| formula | space group | system | method | remark | result |
|---|---|---|---|---|---|
| rhombohedral Ga3AlB3N7 | R3m | oxygen replacing nitrogen (ON) (site 7 of 7), O doping level: 3.57% | B1WC | doubtful | net spin moment of the cell 0.000 μB; largest spin moment on one atom 0.000 μB |
| Ti2NbPd8 | P-1 | Au substituting for Pd (site 1 of 4), 1 in 24 | r²SCAN | - | substitution energy 0.20 eV |
| monoclinic ordered Cd0.2Hg0.8Te | Cm | indium replacing mercury (InHg) (site 2 of 2), substituted fraction x = 1/12 | PET-OMat-S (machine-learned potential) | - | substitution energy -0.42 eV |
| monoclinic Y4PdNi | C2/c | (0 0 1)-oriented surface, 10.2 Å thick | GGA-PBEsol | - | work function 3.07 eV |
| SnZnSe2 | P63mc | sheet, 1 layer | r2SCAN-L | - | calculated smallest direct gap 1.584 eV |
| hexagonal SrCd6Zn4 | P-6m2 | - | GGA-PBEsol | - | volume 20.3 Å³/atom |
| Mg2InBi | P4/mmm | P substituting for Bi, 1 in 8 | HSE | - | density of states within about 0.4 eV of the Fermi level 0.337 states/eV per atom |
| Cu3NiTe4 | P-43m | I substituting for Te, 1 in 16 | SG4 | doubtful: it includes the strain energy of another functional's geometry | substitution energy -0.07 eV |
| tetragonal Y4Mn3Re3Ni2Si8 | I-42m | - | r²SCAN | - | density 7.223 g/cm³; mean distance to the nearest neighbour 2.532 Å; lattice constant a 5.623 Å; lattice constant c 20.66 Å; mean distance from Mn to its 4 nearest neighbours 2.426 Å; mean distance from Re to its 4 nearest neighbours 2.410 Å |
| orthorhombic CrPd3 | Fmmm | - | optPBE-vdW | - | density of states within about 0.4 eV of the Fermi level 1.160 states/eV per atom; largest spin moment on one atom 3.041 μB |
| tetragonal CaNiRuGe2 | I-4m2 | molybdenum replacing ruthenium (MoRu), substituted fraction x = 1/5 | HSE | - | density of states within about 0.4 eV of the Fermi level 0.288 states/eV per atom |
| hexagonal Bi2Ge3O9 | P63/m | tungsten replacing bismuth (WBi), substituted fraction x = 1/4 | mTASK | - | net spin moment of the cell 3 μB; largest spin moment on one atom 2.420 μB |
| trigonal PbZnS2 | P3m1 | neutral lead vacancy (VPb) (4-fold site), cell size N_atoms = 32 | DD-RSH-CAM | doubtful: the moment doesn't fit the electron count, so bands are partly filled on this k-mesh | calculated widest gap near the Fermi level 0.879 eV; calculated gap between filled and empty levels 0.000 eV; net spin moment of the cell 1.5 μB; largest spin moment on one atom 0.176 μB |
| rhombohedral Na4AgCl5 | R-3m | (11-20)-oriented surface, 7.9 Å thick | HSE | - | ionization energy 6.41 eV |
| trigonal ScGeSb3Te7 | P3m1 | neutral germanium-on-tellurium antisite (GeTe) (site 2 of 7), cell size N_atoms = 36 | rVV10 | - | calculated gap between filled and empty levels 0.000 eV |
| monoclinic Rb2Li2Zn2TeS3 | C2 | - | rSCAN | doubtful: it includes the strain energy of another functional's geometry | energy of mixing from RbLiZnTe2 and RbLiZnS2 in the I-4m2 structure 25.33 meV/atom |
| Nb4Mo | - | (110) film, about 10 Å thick ({310} on the underlying cubic axes) | HSEsol | - | density of states within about 0.2 eV of the Fermi level 0.778 states/eV per atom |
| trigonal MgCd2S2Te | P3m1 | (11-20)-oriented surface, 4.2 Å thick | HSE | - | calculated smallest direct gap 3.367 eV |
| hexagonal CdSnS2 | P63mc | (10-10)-oriented surface, 14.1 Å thick | r²SCAN | doubtful: the cells may differ in a second way, such as a distortion that only some of them made, so their differences needn't come from the stated change | electron affinity 3.76 eV |
| monoclinic MgAl2GeN4 | Pm | neutral magnesium-on-germanium antisite (MgGe), cell size N_atoms = 32 | HLE17 | - | net spin moment of the cell 1.999 μB; largest spin moment on one atom 0.735 μB |
| trigonal Ti2Mo2S7Te | P3m1 | zirconium replacing titanium (ZrTi) (3-fold site), substituted fraction x = 1/8 | MACE-MPA-0 (machine-learned potential) | doubtful: it includes the strain energy of another functional's geometry | substitution energy 0.02 eV |
| NaCl-type InSe | - | niobium replacing indium (NbIn), substituted fraction x = 1/16 | r2SCAN+SOC | doubtful | substitution energy -0.01 eV |
| rhombohedral RbCaCl3 | R3c | neutral rubidium vacancy (VRb), 30-atom simulation cell, with respect to the elemental phases | r²SCAN | - | formation energy 6.01 eV |
| ZrTiMo2Si4 | Pmm2 | - | r²SCAN | - | lattice constant a 3.047 Å; lattice constant b 7.873 Å; lattice constant c 5.260 Å |